[transition-state theory on r²SCAN+rVV10] amorphous SiO2 with 4.1 OH per nm², bis(ethylcyclopentadienyl)ruthenium adsorbed on a full inhibitor layer of (3-aminopropyl)triethoxysilane (bound by APTES + H* → SiC7H18NO2* + C2H6O; 1.4 per nm²), 1.45 nm² cell, gas at 10 Pa (remark: not checked against measurements; one patch of a glass that a learned potential made; the slab has a lower form; with estimated vibrations): log10 θ_eq of the intact molecule at 250 °C, neglecting reactions = -6.8
[rev-vdW-DF2] dmap adsorbed on Ni/Si-terminated NiSi(111) precovered with 10.4 O per nm², 1.16 nm² cell, dmap: 1-dimethylamino-2-propoxide (remark: the surface itself rearranges; the layer rearranges into a lower form than its reference; the layer has a lower arrangement that the search missed; the search may have missed a lower arrangement of the layer; may include a further rebuilding of the surface): total net Bader charge summed over the adsorbate atoms = -0.65 e, ΔWF on adsorption = -1.61 eV, highest harmonic vibrational frequency of the adsorbate = 3100 1/cm
[r²SCAN ΔSCF] a-InGaZnO (In:Ga:Zn = 1:4:1), metal with a share of the trapped electrons at an O vacancy holding one H (charge -1; with two electrons trapped on metals) (remark: not checked against measurements; a learned potential made the glass; without the cell's charged background, about 0.2 eV higher per unit of positive charge; some sites may ionize in a larger cell; some sites include a lasting rearrangement of the glass; most sites are probably less stable than at charge +1): Ga 2p ⟨ΔE_b⟩ over 7 Ga sites (zero at the mean Ga binding energy of the film without defects) = -0.57 eV, Ga 2p XPS binding-energy shift from the element's average in the defect-free film (lowest of 7 sites occupied by Ga) = -1.01 eV, Ga 2p core-level binding energy shift relative to the Ga average in the defect-free film (maximum over 7 sites where the atom is Ga) = 0.17 eV
[optB88-vdW//r²SCAN+rVV10] a-Al2O3 slab with 7.2 surface OH per nm², reaction SiH4 → SiH3* + H*, 1.11 nm² supercell (remark: r2SCAN+rVV10 missed its lab check on barriers; includes a surface proton's move; one patch of a glass that a learned potential made; the slab has a lower form): ΔE‡ (from the adsorbed state) = 1.01 eV
[harmonic transition-state theory on optB88-vdW//rev-vdW-DF2] surface reaction CH3(ads) + O(ads) → CH2(ads) + OH(ads) on Mo(110) (remark: the same calculation in rev-vdW-DF2 missed its lab check on barriers): log10 k_fwd (s⁻¹ per site, unit coverages) at 200 °C = -1.3, log10 k_fwd (s⁻¹ per site, unit coverages) at 300 °C = 1.2, log10 k_fwd (s⁻¹ per site, unit coverages) at 400 °C = 3.0, log10(k_rev/s⁻¹) at 300 °C, per site at unit coverages = 8.2
[r2SCAN meta-GGA] cubic Sc2O3 (space group Ia-3), F incorporated on the O sublattice, q = +1 (remark: such values missed their lab check, which had only other elements): initial-state Sc 2p core-level binding-energy shift relative to the perfect crystal, averaged over 2 atoms 2.2 Å from the defect center = 0.38 eV, initial-state Sc 2p core-level binding-energy shift relative to the perfect crystal, averaged over 2 atoms 2.3 Å from the defect center = 0.42 eV
[r²SCAN + T-matrix and Boltzmann transport] cubic diamond (C), Si substitutional, uncharged defects, concentration 1×10^20 cm^-3 (remark: this method missed its lab check): phonon thermal conductivity at 300 K with mean free paths limited to 20 nm by boundary scattering = 64.1 W m-1 K-1, phonon thermal conductivity at 300 K with mean free paths limited to 100 nm by boundary scattering = 184 W m-1 K-1, phonon thermal conductivity at 300 K with mean free paths limited to 1000 nm by boundary scattering = 440 W m-1 K-1
[PBE0-D3(BJ)//ωB97X-D3(BJ)] ionizing collision of an electron with a free YBr molecule yielding Y + Br⁺ + 2e (remark: not checked against measurements; includes a large, rough spin-orbit shift; an atom's spin-orbit lowering may be too small): thermochemical threshold at 0 K = 16.20 eV